Computed values

gas-phase reaction MoCl5(OSiMe3) → MoCl5 + OSiMe3 / a collision-limit estimate on ωB97M-V//PBE0-D3(BJ) (remark: not checked against measurements; unsure, as CCSD(T) disagrees) / upper bound on log10(k∞/s⁻¹) at 200 °C -4.8 / upper bound on log10(k∞/s⁻¹) at 300 °C -0.5 / upper bound on log10(k∞/s⁻¹) at 400 °C 2.5